Calculations on the loss of one H atom from adsorbed CH₃C(CH)C(CH₃)CHO to the Ru(101̄5) surface, leaving CH₃C(C)C(CH₃)CHO* and H* with RPBE//rev-vdW-DF2 (remark: not checked against measurements) yield a reaction energy (each species adsorbed separately) of -0.75 eV. With optB88-vdW//r²SCAN+rVV10, we obtain for the reaction C6H4N3* + H2O → benzotriazole + OH* at a full inhibitor layer of benzotriazole (bound by benzotriazole → C6H4N3* + ½ H2; 4.7 per nm²) on clean Cu(111) (lateral cell area: 1.48 nm²) (remark: r2SCAN+rVV10 missed its lab check on layers' densities and losses; other bonds change too) a reaction energy (from the separated reactants to the separated products) of 1.00 eV and a desorption energy of the gaseous product of 1.36 eV. Calculations on the reaction WCl5 → WCl4* + Cl* at a full inhibitor layer of butanethiol (bound by BuSH → C4H9S* + ½ H2; 5.6 per nm²) on clean TiN(100) surface (lateral cell area: 1.78 nm²) with rev-vdW-DF2//r²SCAN+rVV10 (remark: not checked against measurements; other bonds change too; the inhibitors move aside, over an unknown barrier; the reference layer relaxed to a lower form) yield a reaction energy (from the separated reactants to the adsorbed products) of 1.15 eV. With optB88-vdW//rev-vdW-DF2, we obtain for the reaction cyclo[C(CHC)CHCHCHCH]* → CHCHCHCHCCHC* on Rh(111) (remark: not checked against measurements) a reaction energy (each species adsorbed separately) of 0.34 eV.